* BaMgSi in Pnma, (010) face, 9.5 Å thick: HISS+SOC calculated smallest direct gap 0.594 eV
* Fr2Se in Fm-3m, (110) surface, 6.0 Å film: HSE calculated smallest direct gap 1.929 eV
* Si7C in I-42m: GGA-PBEsol calculated smallest direct gap 0.250 eV
* MgPb4S4Se in Imm2: HSE calculated smallest direct gap 1.213 eV, hole mass (harmonic mean over directions) 0.229 m_e
* La2STe2 in Cmc2_1, (010) face, 8.8 Å thick: HSE calculated smallest direct gap 2.076 eV
* YSc4N5 in I4/m, (100) face, 14.4 Å thick: HSE calculated smallest direct gap 1.655 eV
* Ag2SnS2Se in Cmc2_1, (100) face, 18.3 Å thick: r²SCAN+D3(BJ) calculated smallest direct gap 0.917 eV
* RbScHgBr6 in P312, (11-20) face, 7.1 Å thick: HSEsol calculated smallest direct gap 3.833 eV